First-principles data

Crystal  Case  Theory  Remark  Result
formation of Ir(CH2CHCH2)(CO)2* and CO* from Ir(CH2CHCH2)(CO)3* on iridium (111) precovered with CH2CHCH2 at an areal density of 3.1 × 10¹⁴ cm⁻²  1.61 nm² surface supercell  harmonic transition-state theory on r2SCAN+rVV10//rev-vdW-DF2  the same calculation in rev-vdW-DF2 missed its lab check on clean surfaces' barriers; may be too fast, as any rise to the separated fragments isn't counted  log10 of the reaction probability per collision from the gas (300 °C, if the layer doesn't block it) 0.0
reaction Ru(Me-amd)2(CO)2* → Ru(Me-amd)2(CO)* + CO* on Ru(0001) precovered with 23.9 B per nm²  1.59 nm² cell, Me-amd: N,N'-dimethylacetamidinate  harmonic transition-state theory on optB88-vdW//rev-vdW-DF2  the same calculation in rev-vdW-DF2 missed its lab check on clean surfaces' barriers; the barrier may be too high, as the path starts above the reactants' lowest state; the surface itself rearranges; the search may have missed a lower arrangement of the layer; may be too fast, as any rise to the separated fragments isn't counted  log10 of the reaction probability per collision from the gas (300 °C) -9.8
NH3* → NH2* + H* on EtCp-precovered Rh(211) (1.7 EtCp/nm²)  1.78 nm² surface supercell  harmonic transition-state theory on r2SCAN+rVV10//rev-vdW-DF2  the same calculation in rev-vdW-DF2 missed its lab check on clean surfaces' barriers; any barrier to entering the layer is left out; the slab's lower magnetic state isn't used  log10 of the reaction probability per collision from the gas (300 °C, if the layer doesn't block it) -0.8
reaction Cu(Me-amd)* → Cu* + Me-amd* on Al-terminated θ-CuAl2(001) precovered with 16.4 H per nm²  1.46 nm² cell, Me-amd: N,N'-dimethylacetamidinate  harmonic transition-state theory on rev-vdW-DF2  this method missed its lab check on clean surfaces' barriers; the saddle has no imaginary mode on a rigid slab; the surface itself rearranges; the layer rearranges into a higher form than its reference, and a lower one may exist; the search may have missed a lower arrangement of the layer; may include a further rebuilding of the surface; may be too fast, as any rise to the separated fragments isn't counted  log10 of the reaction probability per collision from the gas (300 °C, if the layer doesn't block it) 0.0
formation of HCO* and OH* from HCOOH* on molybdenum (110) precovered with CO at an areal density of 7.1 × 10¹⁴ cm⁻²  1.12 nm² surface supercell  harmonic transition-state theory on RPBE//rev-vdW-DF2  any barrier to entering the layer is left out  log10 of the reaction probability per collision from the gas (300 °C, if the layer doesn't block it) -4.7
formation of SiH2N(CH3)2* and H* from SiH3N(CH3)2* on the Ni/Si-terminated NiSi(111) slab with PF3 preadsorbed at a surface density of 2.6 nm⁻²  1.16 nm² surface supercell  harmonic transition-state theory on r2SCAN+rVV10//rev-vdW-DF2  the same calculation in rev-vdW-DF2 missed its lab check on clean surfaces' barriers; the saddle has no imaginary mode on a rigid slab; the layer rearranges into a higher form than its reference, and a lower one may exist; may be too fast, as any rise to the separated fragments isn't counted  log10 of the reaction probability per collision from the gas (300 °C, if the layer doesn't block it) 0.0
reaction Ru(chd)(CO)3* → Ru(CO)3* + chd* on Al-terminated RuAl(100) precovered with 1.9 CH3CH(CH2)CH3 per nm²  1.61 nm² cell, chd: 1,3-cyclohexadiene  harmonic transition-state theory on rev-vdW-DF2  this method missed its lab check on clean surfaces' barriers; a lower path may have been missed; any barrier to entering the layer is left out; DFT didn't follow the whole path; may be too fast, as any rise to the separated fragments isn't counted  log10 of the reaction probability per collision from the gas (300 °C, if the layer doesn't block it) -0.1
Co(CO)3(NO)* → Co(CO)2(NO)* + CO* on I-precovered, Si-terminated CoSi2(111) (5.4 I/nm²)  1.12 nm² surface supercell  harmonic transition-state theory on RPBE//rev-vdW-DF2  DFT didn't follow the whole path; may be too fast, as any rise to the separated fragments isn't counted  log10 of the reaction probability per collision from the gas (300 °C, if the layer doesn't block it) -29.6
reaction AlH3(N(CH3)3)* → AlH3* + N(CH3)3* on Al/Sc-terminated Al3Sc(111) precovered with 2.5 (MeCp) per nm²  2.03 nm² surface supercell  harmonic transition-state theory on rev-vdW-DF2  this method missed its lab check on clean surfaces' barriers; the surface itself rearranges; the layer rearranges into a higher form than its reference, and a lower one may exist; may include a further rebuilding of the surface; may be too fast, as any rise to the separated fragments isn't counted  log10 of the reaction probability per collision from the gas (300 °C, if the layer doesn't block it) -1.9
reaction HF* → F* + H* on Si-terminated PtSi(011) (axes b < a < c) precovered with 5.7 F per nm²  1.58 nm² surface supercell  harmonic transition-state theory on optB88-vdW//rev-vdW-DF2  the same calculation in rev-vdW-DF2 missed its lab check on clean surfaces' barriers; the surface itself rearranges; counts from the reactant's rearranged layer; the top may be too high, as its layer is in a higher form than the reactant's  log10 of the reaction probability per collision from the gas (300 °C, if the layer doesn't block it) -9.4